Computed values

At the BLYP level, SrCu4Ga4 in I4/m shows a DOS within ~0.2 eV of E$_{F}$ of 0.207 states/eV per atom.